Computed values

Calculations on the reaction HCl* → Cl* + H* on Si-terminated NbSi2(10-12) precovered with 9.1 Cl per nm² (1.53 nm² cell) with rev-vdW-DF2 (remark: the layer has a lower arrangement that the search missed; the surface itself rearranges; counts from the reactant's rearranged layer; the search may have missed a lower arrangement of the layer; may include a further rebuilding of the surface) yield a Cl–H distance in the transition state, breaking bond of 1.48 Å, an imaginary frequency of the transition state (magnitude, rigid slab) of 272 cm⁻¹, a q_Bader(ads) at the TS of -0.25 e and a ZPVE correction to the forward barrier height of -0.07 eV. With rev-vdW-DF2, we obtain for the reaction HCl* + O* → OH* + Cl* on Al/Ru-terminated RuAl(110) a Cl–H distance in the transition state, breaking bond of 1.30 Å, a length of the forming H-O bond in the transition state of 2.92 Å, an imaginary frequency of the transition state (magnitude, rigid slab) of 72 cm⁻¹, a q_Bader(ads) at the TS of -1.17 e and a ZPVE correction to the forward barrier height of 0.00 eV.